Simulation summary

r2SCAN+U shifted to the HSE06 gap run on Co2(SO4)3 (space group R-3c) finished: refractive index at 589 nm (across c) = 2.47, refractive index at 589 nm (along c) = 2.27
r2SCAN+U+rVV10 shifted to the HSE06 gap run on monoclinic FeBr2 (space group C2/m, monoclinic) finished: refractive index at 589 nm (at 9° from c) = 2.02, refractive index at 589 nm (nearly perpendicular to the bc plane) = 2.09, refractive index at 589 nm (along b) = 2.13
r2SCAN+rVV10 shifted to the HSE06 gap run on monoclinic Au(H5O2)(NO3)4·H2O (space group C2/c, monoclinic) finished: refractive index at 589 nm (along b) = 1.71, refractive index at 589 nm (at 13° from c) = 1.83, refractive index at 589 nm (at 40° from a) = 1.90
r2SCAN+U shifted to the HSE06 gap run on trigonal NaU(SO4)2·H2O (space group P3221, trigonal) finished: refractive index at 589 nm (across c) = 1.66, refractive index at 589 nm (along c) = 1.68